Simulation summary

* tetragonal GeO2 (110) covered by Al (110), fit 3: r²SCAN+rVV10 shortest distance across 1.83 Å, interface dipole -1.58 eV
* BeTe (110) covered by Au (110): r²SCAN+rVV10 shortest distance across 2.29 Å, interface dipole 0.394 eV
* AlInP2 (112) [zincblende (110)] covered by PtSn (10-10): r²SCAN+rVV10 shortest distance across 2.49 Å, interface dipole -0.643 eV
* P63/mmc Tm(10-10) on Fm-3m KF(100): r²SCAN+rVV10 shortest distance across 2.21 Å, interface dipole 3.99 eV
* Pbcm CaNb2O4(010) on P4bm Ba2TiSi2O8(110): r²SCAN+rVV10 shortest distance across 2.09 Å
* ZnO (10-10) covered by Ti2AlN (10-10): r²SCAN+rVV10 shortest distance across 1.82 Å, interface dipole -0.414 eV
* CaMgC2O6 (10-11) covered by Fe (110): r²SCAN+rVV10 shortest distance across 2.15 Å, interface dipole 2.44 eV
* Fm-3m CaS(100) on Fd-3m ZnAl2O4(100): r²SCAN+rVV10 shortest distance across 2.16 Å, interface dipole -1.78 eV
* CaSe (100) covered by NdSb (100): r²SCAN+rVV10 shortest distance across 3.11 Å, interface dipole 0.503 eV
* ZnF2 (101) covered by Mo5Ge3 (101): r²SCAN+rVV10 shortest distance across 2.19 Å, interface dipole -0.517 eV
* Ta2O5 (100) covered by Bi (01-12): r²SCAN+rVV10 shortest distance across 2.98 Å, interface dipole -0.459 eV
* rhombohedral Al2O3 (0001) covered by PtSe2 (0001): r²SCAN+rVV10 shortest distance across 2.75 Å, interface dipole -0.418 eV
* Si (111) covered by YOF (0001): r²SCAN+rVV10 shortest distance across 3.34 Å
* KBr (100) covered by LaSn3 (100): r²SCAN+rVV10 shortest distance across 3.27 Å, interface dipole 1.44 eV
* P63/mmc Ru(0001) on P42/mnm Bi2MgO6(101): r²SCAN+rVV10 shortest distance across 1.99 Å, interface dipole -1.69 eV
* BaO (100) covered by Ir2Si (100): r²SCAN+rVV10 shortest distance across 2.18 Å, interface dipole 2.72 eV
* cubic C (110) covered by MgSiN2 (010): r²SCAN+rVV10 shortest distance across 1.44 Å
* LiI (100) covered by YP (100): r²SCAN+rVV10 shortest distance across 2.62 Å, interface dipole 0.0671 eV
* InAs (100) covered by Pt (100): r²SCAN+rVV10 shortest distance across 2.41 Å, interface dipole 0.241 eV
* hexagonal BN (0001) covered by MgB2 (10-11): r²SCAN+rVV10 shortest distance across 3.18 Å, interface dipole 0.570 eV
* Fm-3m TiN(100) on Fm-3m K2O(111): r²SCAN+rVV10 shortest distance across 2.93 Å, interface dipole 0.936 eV
* Pm-3m NiAl(110) on Pm-3m BaSnO3(100), fit 2: r²SCAN+rVV10 shortest distance across 1.89 Å, interface dipole 0.876 eV
* P-3m1 PdTe2(0001) on Fm-3m MgO(100): r²SCAN+rVV10 shortest distance across 3.22 Å, interface dipole 0.650 eV
* monoclinic ZrO2 (111) covered by hexagonal YSi2 (10-10): r²SCAN+rVV10 shortest distance across 1.71 Å, interface dipole 0.774 eV